Task: estimate the r²SCAN result for RbBe2F5 [C2].
Answer: magnetic moment 0.00 μB per atom

Q: What does HSE06 give for Cs2TlSbCl6 [Fm-3m]?
A: The magnetic moment is 0.00 μB per atom.

Q: What does PBEsol give for shandite-type Pd3Pb2Se2?
A: The magnetic moment is 0.00 μB per atom.

Task: estimate the r²SCAN+rVV10 result for K3CuAu2Bi2 [C2/m].
Answer: magnetic moment 0.00 μB per atom

Task: estimate the PBE result for Li2RuN [P6/mmm].
Answer: magnetic moment 0.00 μB per atom

Q: What does r²SCAN give for K3Be2(N3)N2 [Aea2]?
A: The magnetic moment is 0.00 μB per atom.

Task: estimate the r²SCAN+D4 result for LaBiS2I2 [Pmm2].
Answer: magnetic moment 0.00 μB per atom

Task: estimate the r²SCAN result for RbAgBi3 [I4mm].
Answer: magnetic moment 0.00 μB per atom

Task: estimate the r²SCAN result for RbTlO(CO3) [Pm].
Answer: magnetic moment 0.00 μB per atom

Task: estimate the r²SCAN+rVV10 result for K3Pd2As4 [Amm2].
Answer: magnetic moment 0.00 μB per atom

Q: What does r²SCAN+rVV10 give for CuCd2GaTe4 [I-42m]?
A: The magnetic moment is 0.00 μB per atom.

Task: estimate the r²SCAN+rVV10 result for SrNi3Ge2 [P63/mmc].
Answer: magnetic moment 0.00 μB per atom

Q: What does r²SCAN give for LaAu5 [F-43m]?
A: The magnetic moment is 0.00 μB per atom.

Task: estimate the r²SCAN result for Ti2GeSi3 [C2].
Answer: magnetic moment 0.00 μB per atom

Task: estimate the r²SCAN result for SrPd2Ag3 [P6/mmm].
Answer: magnetic moment 0.00 μB per atom

Q: What does r²SCAN give for SrGeS2 [P21/m]?
A: The magnetic moment is 0.00 μB per atom.